Computed values

[r2SCAN+rVV10] one Re atom on free-standing monolayer h-BN with an isolated B vacancy, rim-substituted by 3 O atoms, adsorption site, 71-atom periodic sheet: ε_HOMO relative to E_vac on the atom's side = -4.25 eV, energy of the lowest unoccupied state referenced to the atom-side vacuum level = -2.54 eV
[HSE06 on r2SCAN geometries] amorphous 2:1:1 indium-gallium-zinc oxide, O atom (bonded to 1 In, 1 Ga and 1 Zn; 1.89 Å from the defect) at interstitial H (charge +1; as a hydroxyl; nearest metals In at 2.5 Å, Ga at 2.7 Å, In at 2.7 Å, In at 2.8 Å and In at 3.1 Å) (remark: such values missed their lab check; a learned potential made the glass): C_Q(¹⁷O) = 3.90 MHz
[RPBE//rev-vdW-DF2] dissociation of adsorbed RuH₂(PF₃) into adsorbed RuH₂ and PF₃ on the Al-terminated RuAl(100) surface: Ea from the adsorbed reactant = 1.72 eV
[B2GP-PLYP-D3(BJ)//ωB97X-D3(BJ)] the gas-phase ion-pair formation e⁻ + SiHClBr → SiHCl⁺ + Br⁻ + e⁻ (remark: not checked against measurements): thermochemical threshold at 0 K = 8.47 eV
[HSE06 on r2SCAN geometries] a-InGaZnO₄ at a low density of 4.75 g/cm³, In atom (neighbours O at 2.05, 2.06, 2.19, 2.25 and 2.31 Å; nearest metal In at 3.20 Å; 2.76 Å from the defect) at interstitial H (charge +1; as a hydroxyl; nearest metals In at 2.8 Å, In at 2.8 Å, Ga at 2.8 Å, In at 2.9 Å and Ga at 2.9 Å) (remark: such values missed their lab check, which had only other elements; a learned potential made the glass): C_Q (e²qQ/h) of ¹¹⁵In = -350 MHz, asymmetry ηQ of the quadrupole coupling tensor = 0.62
[RPBE + a wind-force scattering model] W [Im-3m], jump of one solute Al atom into a neighboring W vacancy, 2.74 Å jump with fractional vector 0.5, 0.5, 0.5 (remark: the same calculation in r2SCAN missed its lab check; the calculated sign isn't robust; its sign is often wrong in transition metals): wind effective valence times resistivity, K, with the current parallel to the atomic jump (negative sign for a wind force along the electron flow) = 28 μΩ·cm
[RPBE on r2SCAN geometries] Ru [P6₃/mmc], Al solute (remark: the same calculation in r2SCAN missed its lab check on differences between solutes): Q_vac (equilibrium, from the most stable site) = 4.37 eV
[r2SCAN + dilute-defect thermodynamics] NiSi [Pnma], interstitial Si, in an open site, not as a dumbbell, lowest such form found (remark: not checked against measurements): effective defect formation energy E_f,eff from the local Arrhenius slope of concentration at 300 °C, stoichiometric compound = 3.62 eV, apparent activation energy of defect formation at 300 °C for a 0.2 at.% Ni excess = 4.50 eV, apparent activation energy of defect formation at 300 °C for a 0.2 at.% Si excess = 2.39 eV
[ωB97M-V without VV10//ωB97X-D3(BJ)] gaseous Ta(NtBu)Cl, name: (tert-butylimido)chlorotantalum (remark: not checked against measurements; spin-contaminated): α_iso (static, electronic) = 20.0 Å3
[r2SCAN-D4/SMD//B3LYP-D4] the aqueous cleavage of the Si-N bond of Si(NH2)2F-NHSiH3 (a cluster model of silicon nitride) by HF with H3O⁺, 3 further explicit waters, etchant at 1 mol/L, its parts already together, associative path (remark: this method missed its lab check; the change with temperature is unreliable; probably overstates the barrier, as another protonated group would leave first; ωB97M-V's Si-N barriers are far below those from measured etch rates): log10 of the Eyring rate constant per bond (s⁻¹) at 80 °C and 1 M preassociated etchant = 9.1
[HSE06 on r2SCAN geometries] amorphous 5:1:3 indium-gallium-zinc oxide, O atom (bonded to 2 In and 2 Zn; 3.75 Å from the defect) at an O vacancy (charge +2; the missing O was bonded to 2 In and 1 Zn; nearest metals Zn at 2.0 Å, In at 2.4 Å, In at 2.5 Å, In at 3.4 Å and In at 3.5 Å) (remark: such values missed their lab check; a learned potential made the glass): C_Q(¹⁷O) = -2.25 MHz
[DFT (LDA)] tetragonal (P42/nmc) HfO₂:Er with Er at a cation-site fraction of 6.25% and compensating V_O at an O-site fraction of 1.56%, lattice-matched to the polar phase's (001) plane under -2% biaxial strain, own minimum-energy orientation, cation disorder from a single Hf₃₀Er₂O₆₃ SQS (remark: not checked against measurements): shortest lattice parameter of the pseudocubic cell = 4.891 Å, median of the three pseudocubic lattice parameters = 5.063 Å, longest pseudocubic lattice parameter = 5.089 Å
[ωB97X-D3(BJ)] gaseous SbCl3(PH3)⁻, doublet, in loosely held pieces, anion of: trichloro(phosphine)antimony: zero-point energy EZP = 0.766 eV, lowest harmonic vibrational wavenumber = 19 cm^-1, highest harmonic frequency = 2495 cm^-1
[r2SCAN+rVV10//rev-vdW-DF2] MoSi₂(101̄1) surface reaction SiHBr₃* → SiHBr₂* + Br* (hexagonal crystal structure, Si-terminated slab) (remark: not checked against measurements; the surface itself rearranges): reaction energy with each species adsorbed separately = -1.26 eV
[transition-state theory on optB88-vdW//r2SCAN+rVV10] amorphous SiO₂ surface with an OH density of 4.1 nm⁻², reaction [CHO2]* + HfCl4 → Cl* + [CHO2]HfCl3 at a full inhibitor layer of HCOOH (bound by HCOOH + OH* → CHO2* + H2O; 4.1 per nm²), surface cell area 1.45 nm², p = 10 Pa (remark: not checked against measurements; from a constrained structure, not a true saddle; one patch of a glass that a learned potential made; the slab has a lower form; with estimated vibrations): activation energy of the reaction from the adsorbed state, from the local Arrhenius slope at 250 °C = 1.33 eV, log10 of the rate constant from the adsorbed state in s⁻¹ at 250 °C = 0.3, log10 of the reverse rate constant in s⁻¹ at 250 °C = 4.1, log10 of the reaction probability per impingement at T = 250 °C = -5.4
[DFT-r2SCAN] Zr-doped o-HfO₂ (Pca2₁) at 25% of the cation sites, with the dopants layered in successive adjacent cation planes perpendicular to b, fully relaxed (zero stress), Hf₂₄Zr₈O₆₄ supercell, single ferroelectric domain, Voigt axes 1 ∥ long lattice vector and 3 ∥ P counted from fluorite (remark: not checked against measurements): piezoelectric strain coefficient d33 = -1.7 pm/V, piezoelectric strain coefficient d31 = -3.6 pm/V, piezoelectric strain coefficient d32 = -2.0 pm/V, piezoelectric strain coefficient d15 = -3.2 pm/V, piezoelectric strain coefficient d24 = 6.9 pm/V, d33,f with in-plane substrate clamping, along c = -3.32 pm/V